Crystal; Space group; Functional; Formation energy [eV per atom]
monoclinic In3Se4; C2/m, #12; r2SCAN+rVV10; -0.62
RbPbVCl6; P312; r2SCAN+U+rVV10; -1.60
triclinic Ag8Au2Zn3; P-1, #2; r2SCAN; 0.01
monoclinic CrVO3; C2, #5; r2SCAN+U; -2.44
Mg4As3; I-43d; r2SCAN; -0.58
tetragonal BaAgZnGe2; I-4m2, #119; r2SCAN; -0.40
trigonal CaZn2Sb2; P-3m1, #164; r2SCAN+rVV10; -0.55
orthorhombic Sc3Ni6P5; Pmmn, #59; r2SCAN; -1.03
cubic LiAu3TiTe4; P-43m, #215; r2SCAN+rVV10; -0.44
monoclinic LiCa2PuO6; P21/c, #14; r2SCAN; -2.82
orthorhombic Y2Au3Al5; Ibam, #72; r2SCAN; -0.73
orthorhombic Ca6In5Sn; Cmmm, #65; r2SCAN; -0.60
trigonal Cs3AgCo2Br8; P-3m1, #164; r2SCAN+U+rVV10; -1.25
triclinic Na2TlVBr6; P1, #1; r2SCAN+U+rVV10; -1.28
orthorhombic ZnInON; Pca21, #29; r2SCAN; -0.83
Tl2EuP2S7; P-1; r2SCAN+rVV10; -0.80